Simulation summary

According to GFN1-xTB (tight binding), AlGa5N6 [R3] has a B_0 of 98 GPa.
According to SevenNet-l3i5+D3(BJ) (machine-learned potential), AlGa2LuS6 [R3] has a B_0 of 87 GPa.
At the MACE-MPA-0 (machine-learned potential) level, hcp Na shows a structural energy difference ΔE relative to the bcc phase of -1.57 meV per atom.
At the DFT (PBE) level, ZrGe2SiO8 [Pmmm] shows a mean atomic volume of 10.3 Å^3/atom.
According to r2SCAN+rVV10, InLiSe2 [Pna21] ((010) biaxial strain, ε_∥ = -3%, ε_⊥ = 0) has a directionally averaged hole effective mass (harmonic mean) of 0.514 m_e, a strain-induced change in total energy of 13.23 meV per atom and a mean in-plane stress (negative in compression) of -2.816 GPa.
According to DFT (r2SCAN), AlInBN3 [P3m1] (remark: doubtful) has a directionally averaged hole effective mass (harmonic mean) of 0.581 m_e.
According to DFT (PBE), TiZrO4 [R-3m] (at 6 GPa) has a mean atomic volume of 10.1 Å^3/atom.
At the DFT (PBEsol) level, Pt3Fe [P4/mmm] (+1% isotropic strain within the (001) plane) shows an out-of-plane strain normal to (001) of -1.207 %.
At the PBE+U level, Na3Mn2O4 [Fddd] shows a magnetic moment per atom of 1.00 μ_B/atom.
At the DFT (PBEsol) level, ScGaO3 [R3m] shows a calculated bandgap energy of 2.06 eV.
According to SevenNet-0 (machine-learned potential), ZrTiH2 [Pmmm] (+2% uniaxial strain along [010]) has a strain-induced change in total energy of 1.419 meV per atom and a tension-positive uniaxial stress of 1.861 GPa.
At the DFT (PBEsol) level, HfSiN2O [Cc] shows a mass density of 5.529 g/cm3, an average nearest-neighbor distance of 1.726 Å, a lattice constant a of 10.04 Å, a unit-cell parameter b of 5.619 Å, a length of lattice vector c of 5.339 Å and a cell angle beta (conventional cell) of 91.42 °.
According to DFT (PBEsol), GeSi3 [P-4m2] (-3% biaxial strain in the (100) plane) has a mean atomic volume of 19.9 Å^3/atom.
At the DFT (PBEsol) level, GaAl3N4 [Pm-3m] (+2.25% isotropic strain within the (001) plane) shows a strain-induced change in total energy of 11.06 meV per atom and a mean in-plane stress (negative in compression) of 8.841 GPa.
At the DFT (PBEsol) level, NiPd2PtSi4 [Pm] (+1% isotropic strain within the (010) plane) shows a near-Fermi-level density of states (DOS, window half-width ≈ 0.2 eV) of 0.281 states/eV per atom, a strain-induced change in total energy of 1.811 meV per atom and a mean in-plane stress (negative in compression) of 1.965 GPa.
At the PET-OMat-S+D3(BJ) (machine-learned potential) level, ScYO3 [P63/mmc] (-1.5% isotropic strain within the (0001) plane) shows a strain-induced change in total energy of 5.772 meV per atom and a mean in-plane stress (negative in compression) of -4.700 GPa.
At the DFT (r2SCAN) level, L21 SnFeRu2 (remark: doubtful: it includes the strain energy of another functional's geometry) shows a formation enthalpy of -0.11 eV per atom.
According to PET-OMAD-S (machine-learned potential), ZnSiN2 [R3m] has a B_0 of 182 GPa.
At the PET-MAD-S 1.6 (machine-learned potential) level, Pb2SnSr [P4/mmm] (P = 0.5 GPa) shows a mean atomic volume of 30.3 Å^3/atom.
According to DFT (PBEsol), SnGeTe2 [R-3m] (remark: doubtful: the gap is so narrow that the bands may be crossed or inverted) has a calculated bandgap energy of 0.10 eV.
At the PBE+D3(BJ) level, Ga4TeSe2S [P3m1] shows a calculated minimum direct energy gap of 0.593 eV.
At the DFT (PBEsol) level, TaNO [C2/m] (+1.6% uniaxial strain along [001]) shows a maximum first-shell bond length around nitrogen of 2.219 Å and an average strain perpendicular to the loading direction of -0.509 %.
According to PET-OMat-S (machine-learned potential), MoWO6 [P4/mmm] (P = 3 GPa) (remark: without LO-TO splitting) has a highest Γ-point phonon frequency of 965 cm⁻¹.
At the DFT (PBEsol) level, Ba3HfTi2O9 [Cm] (-0.75% biaxial strain in the (001) plane) shows a calculated minimum direct energy gap of 2.249 eV.